{"compound": "AgO", "space_group": "P42/mmc", "method": "r²SCAN", "reflection dip wavelength λ_dip [nm]": 680, "minimum reflectance of the dip [%]": 4}
{"compound": "tetragonal LaSbO", "space_group": "I4/mmm, tetragonal", "method": "r²SCAN", "reflection dip wavelength λ_dip [nm]": 470, "minimum reflectance of the dip [%]": 38}
{"compound": "orthorhombic AlZr2Si3", "space_group": "Amm2, orthorhombic", "method": "r²SCAN", "reflection dip wavelength λ_dip [nm]": 630, "minimum reflectance of the dip [%]": 48}
{"compound": "alpha-manganese bismuth", "method": "r²SCAN", "reflection dip wavelength λ_dip [nm]": 600, "minimum reflectance of the dip [%]": 47}
{"compound": "rhombohedral MgSc2S", "space_group": "R-3m, rhombohedral", "method": "r²SCAN", "reflection dip wavelength λ_dip [nm]": 700, "minimum reflectance of the dip [%]": 48}
{"compound": "tetragonal InRh6Mo", "space_group": "P4/mmm, tetragonal", "method": "r²SCAN", "reflection dip wavelength λ_dip [nm]": 670, "minimum reflectance of the dip [%]": 67}
{"compound": "orthorhombic Sc7As2Te2", "space_group": "Imm2, orthorhombic", "method": "r²SCAN", "reflection dip wavelength λ_dip [nm]": 420, "minimum reflectance of the dip [%]": 32}
{"compound": "cubic PdSc3N", "space_group": "Pm-3m, cubic", "method": "r²SCAN", "reflection dip wavelength λ_dip [nm]": 740, "minimum reflectance of the dip [%]": 29}
{"compound": "tetragonal GaNiScN", "space_group": "P4/nmm, tetragonal", "method": "r²SCAN", "reflection dip wavelength λ_dip [nm]": 730, "minimum reflectance of the dip [%]": 38}
{"compound": "TiVS4", "space_group": "C2/m", "method": "r2SCAN+rVV10", "reflection dip wavelength λ_dip [nm]": 450, "minimum reflectance of the dip [%]": 27}
{"compound": "monoclinic GaCoCe", "space_group": "C2/m, monoclinic", "method": "r²SCAN", "reflection dip wavelength λ_dip [nm]": 410, "minimum reflectance of the dip [%]": 46}
{"compound": "hexagonal InPdCa", "space_group": "P-62m, hexagonal", "method": "r²SCAN", "reflection dip wavelength λ_dip [nm]": 450, "minimum reflectance of the dip [%]": 42}
{"compound": "hexagonal MnCaGe3", "space_group": "P63/mmc, hexagonal", "method": "r²SCAN", "reflection dip wavelength λ_dip [nm]": 420, "minimum reflectance of the dip [%]": 51}
{"compound": "tetragonal ZnVZr2", "space_group": "P4/mmm, tetragonal", "method": "r²SCAN", "reflection dip wavelength λ_dip [nm]": 470, "minimum reflectance of the dip [%]": 48}
{"compound": "orthorhombic GaPtCa", "space_group": "Pnma, orthorhombic", "method": "r²SCAN", "reflection dip wavelength λ_dip [nm]": 460, "minimum reflectance of the dip [%]": 39}
{"compound": "cubic Mn2VTi", "space_group": "Fm-3m, cubic", "method": "r²SCAN", "reflection dip wavelength λ_dip [nm]": 430, "minimum reflectance of the dip [%]": 47}
{"compound": "tetragonal In2Pt2Ba", "space_group": "I4/mmm, tetragonal", "method": "r²SCAN", "reflection dip wavelength λ_dip [nm]": 520, "minimum reflectance of the dip [%]": 42}
{"compound": "tetragonal GaTi2Zr", "space_group": "P4/mmm, tetragonal", "method": "r²SCAN", "reflection dip wavelength λ_dip [nm]": 390, "minimum reflectance of the dip [%]": 47}
{"compound": "tetragonal Ru5Hf4Y", "space_group": "P4/mmm, tetragonal", "method": "r²SCAN", "reflection dip wavelength λ_dip [nm]": 440, "minimum reflectance of the dip [%]": 43}
{"compound": "Ti3Mn", "space_group": "P4/mmm", "method": "r²SCAN", "reflection dip wavelength λ_dip [nm]": 740, "minimum reflectance of the dip [%]": 48}
{"compound": "ScAsTe", "space_group": "P4/nmm", "method": "r²SCAN", "reflection dip wavelength λ_dip [nm]": 690, "minimum reflectance of the dip [%]": 38}
{"compound": "tetragonal Pt2ScY2", "space_group": "P4/mbm, tetragonal", "method": "r²SCAN", "reflection dip wavelength λ_dip [nm]": 410, "minimum reflectance of the dip [%]": 35}
{"compound": "rhombohedral Hf4ScP5", "space_group": "R-3m, rhombohedral", "method": "r²SCAN", "reflection dip wavelength λ_dip [nm]": 510, "minimum reflectance of the dip [%]": 35}
{"compound": "hexagonal Ga2InCu2", "space_group": "P63/mmc, hexagonal", "method": "r²SCAN", "reflection dip wavelength λ_dip [nm]": 670, "minimum reflectance of the dip [%]": 73}
{"compound": "monoclinic La4SiAs2Se", "space_group": "P2/m, monoclinic", "method": "r2SCAN+rVV10", "reflection dip wavelength λ_dip [nm]": 550, "minimum reflectance of the dip [%]": 29}
{"compound": "InHf4N3", "space_group": "P63/mmc", "method": "r²SCAN", "reflection dip wavelength λ_dip [nm]": 610, "minimum reflectance of the dip [%]": 61}
{"compound": "trigonal PdAg2Cs3Br9", "space_group": "P-3m1, trigonal", "method": "r2SCAN+rVV10", "reflection dip wavelength λ_dip [nm]": 400, "minimum reflectance of the dip [%]": 2}
{"compound": "SrHg2", "space_group": "Imma", "method": "r²SCAN", "reflection dip wavelength λ_dip [nm]": 420, "minimum reflectance of the dip [%]": 37}
{"compound": "hexagonal Al3In2Ba3", "space_group": "P63/mmc, hexagonal", "method": "r²SCAN", "reflection dip wavelength λ_dip [nm]": 480, "minimum reflectance of the dip [%]": 48}
{"compound": "C15 TaCo2", "space_group": "Fd-3m", "method": "r²SCAN", "reflection dip wavelength λ_dip [nm]": 500, "minimum reflectance of the dip [%]": 55}
{"compound": "rhombohedral RhMgSrBa", "space_group": "R3m, rhombohedral", "method": "r2SCAN+rVV10", "reflection dip wavelength λ_dip [nm]": 580, "minimum reflectance of the dip [%]": 46}
{"compound": "tetragonal In3IrY4", "space_group": "P4/mmm, tetragonal", "method": "r²SCAN", "reflection dip wavelength λ_dip [nm]": 590, "minimum reflectance of the dip [%]": 49}